First-principles data

1. monoclinic LiVF$_{6}$ in C2/m: DFT-r2SCAN nearest neighbours (V–F) 1.78 Å, nearest neighbours (Li–F) 2.00 Å
2. rhombohedral Cs$_{2}$LiMo$_{3}$F$_{12}$ in R$\bar{3}$m: r2SCAN+U nearest neighbours (Mo–F) 2.02 Å, nearest neighbours (Li–F) 2.04 Å, nearest neighbours (Cs–F) 3.14 Å
3. trigonal Ba$_{3}$PuTi$_{2}$O$_{9}$ in P$\bar{3}$m1: r2SCAN+U nearest neighbours (Ti–O) 1.96 Å, nearest neighbours (Pu–O) 2.21 Å, nearest neighbours (Ba–O) 2.84 Å
4. hcp Au in P63/mmc: DFT-r2SCAN nearest neighbours (Au–Au) 2.89 Å
5. Cu2(NO3)4·5H2O in C2/c: r2SCAN+U+rVV10 nearest neighbours (H–O) 0.97 Å, nearest neighbours (N–O) 1.22 Å, nearest neighbours (Cu–O) 1.96 Å
6. orthorhombic YZr$_{5}$Si$_{5}$O$_{20}$(PO$_{4}$) in C222: DFT-r2SCAN nearest neighbours (P–O) 1.54 Å, nearest neighbours (Si–O) 1.62 Å, nearest neighbours (Zr–O) 2.12 Å, nearest neighbours (Y–O) 2.24 Å
7. LaNiPdGa in P-3m1: DFT-r2SCAN nearest neighbours (Ni–Ga) 2.52 Å, nearest neighbours (Pd–Ga) 2.57 Å, nearest neighbours (La–Ni) 2.72 Å
8. monoclinic La$_{8}$Ga$_{2}$Al in C2/m: DFT-r2SCAN nearest neighbours (La–Ga) 3.12 Å, nearest neighbours (La–La) 3.21 Å, nearest neighbours (La–Al) 3.30 Å
9. monoclinic HfMoO$_{4}$ in C2/m: r2SCAN+U nearest neighbours (Mo–O) 2.00 Å, nearest neighbours (Hf–O) 2.08 Å
10. HfTiPdAg in P4mm: DFT-r2SCAN nearest neighbours (Hf–Pd) 2.76 Å, nearest neighbours (Ti–Ag) 2.77 Å
11. triclinic C$_{10}$H$_{9}$Cl$_{3}$IO$_{4}$S$_{4}$ in P$\bar{1}$: r2SCAN+rVV10 nearest neighbours (C–H) 1.08 Å, nearest neighbours (C–C) 1.35 Å, nearest neighbours (O–Cl) 1.44 Å, nearest neighbours (C–S) 1.72 Å, nearest neighbours (C–Cl) 1.77 Å, nearest neighbours (C–I) 2.08 Å
12. rhombohedral Ti$_{4}$Co$_{9}$ in R$\bar{3}$m: DFT-r2SCAN nearest neighbours (Co–Co) 2.32 Å, nearest neighbours (Ti–Co) 2.48 Å
13. monoclinic PbCr$_{4}$S$_{8}$ in C2/m: DFT-r2SCAN nearest neighbours (Cr–S) 2.34 Å, nearest neighbours (Pb–S) 2.92 Å
14. Ca3YMn3O3(BO3)4 in Pm: r2SCAN+U nearest neighbours (B–O) 1.36 Å, nearest neighbours (Mn–O) 1.87 Å, nearest neighbours (Ca–O) 2.22 Å, nearest neighbours (Y–O) 2.28 Å
15. orthorhombic SrLaAgTeSe$_{2}$ in Cmcm: r2SCAN+rVV10 nearest neighbours (Ag–Se) 2.64 Å, nearest neighbours (Ag–Te) 2.78 Å, nearest neighbours (La–Se) 3.02 Å, nearest neighbours (Sr–Se) 3.23 Å
16. tetragonal Mg$_{2}$In$_{9}$Sn in P4/mmm: DFT-r2SCAN nearest neighbours (In–In) 3.23 Å, nearest neighbours (In–Sn) 3.23 Å, nearest neighbours (Mg–In) 3.23 Å
17. monoclinic La$_{8}$Co$_{2}$Pd$_{3}$ in C2/m: DFT-r2SCAN nearest neighbours (La–Co) 2.59 Å, nearest neighbours (La–Pd) 2.95 Å
18. trigonal Li$_{2}$Hf(BO$_{3}$)$_{2}$ in P$\bar{3}$: r2SCAN+rVV10 nearest neighbours (B–O) 1.37 Å, nearest neighbours (Li–O) 1.92 Å, nearest neighbours (Hf–O) 2.09 Å
19. cubic Rb$_{3}$SbS$_{3}$ in P2$_{1}$3: r2SCAN+rVV10 nearest neighbours (Sb–S) 2.44 Å, nearest neighbours (Rb–S) 3.26 Å
20. orthorhombic MnNi$_{2}$P in Pnma: DFT-r2SCAN nearest neighbours (Ni–P) 2.20 Å, nearest neighbours (Mn–P) 2.49 Å
21. Heusler Pd$_{2}$MnSb in Fm$\bar{3}$m: DFT-r2SCAN nearest neighbours (Pd–Mn) 2.79 Å, nearest neighbours (Pd–Sb) 2.79 Å
22. triclinic In$_{7}$SnBi$_{2}$ in P$\bar{1}$: r2SCAN+rVV10 nearest neighbours (In–In) 2.99 Å, nearest neighbours (In–Bi) 3.14 Å, nearest neighbours (Sn–Bi) 3.17 Å
23. cubic YSc$_{7}$ in Fm$\bar{3}$m: DFT-r2SCAN nearest neighbours (Sc–Sc) 3.34 Å, nearest neighbours (Y–Sc) 3.34 Å
24. RhZnSn4 in I4/mcm: DFT-r2SCAN nearest neighbours (Rh–Zn) 2.82 Å, nearest neighbours (Rh–Sn) 2.86 Å
25. orthorhombic BaLa$_{2}$Te$_{3}$ in Immm: r2SCAN+rVV10 nearest neighbours (La–Te) 3.25 Å, nearest neighbours (Ba–Te) 3.32 Å
26. trigonal RbNaTeBr$_{6}$ in P312: r2SCAN+rVV10 nearest neighbours (Te–Br) 2.72 Å, nearest neighbours (Na–Br) 2.91 Å, nearest neighbours (Rb–Br) 3.37 Å
27. rhombohedral La$_{4}$Y$_{3}$ScTe$_{8}$ in R$\bar{3}$m: r2SCAN+rVV10 nearest neighbours (Sc–Te) 3.00 Å, nearest neighbours (Y–Te) 3.06 Å, nearest neighbours (La–Te) 3.21 Å
28. monoclinic SrCa$_{8}$Rh$_{2}$ in C2/m: DFT-r2SCAN nearest neighbours (Ca–Rh) 2.81 Å, nearest neighbours (Sr–Ca) 3.86 Å
29. tetragonal PtPb$_{4}$ in P4/nbm: DFT-r2SCAN nearest neighbours (Pt–Pb) 2.92 Å
30. triclinic C$_{12}$H$_{9}$N$_{3}$O$_{2}$S in P$\bar{1}$: r2SCAN+rVV10 nearest neighbours (C–H) 1.08 Å, nearest neighbours (C–N) 1.32 Å, nearest neighbours (N–N) 1.36 Å, nearest neighbours (C–C) 1.37 Å, nearest neighbours (O–S) 1.43 Å
31. ZrP2Se in Pm: r2SCAN+rVV10 nearest neighbours (P–P) 2.23 Å, nearest neighbours (Zr–P) 2.66 Å, nearest neighbours (Zr–Se) 2.74 Å
32. orthorhombic MgFeGe in Pnma: DFT-r2SCAN nearest neighbours (Fe–Ge) 2.46 Å, nearest neighbours (Mg–Ge) 2.80 Å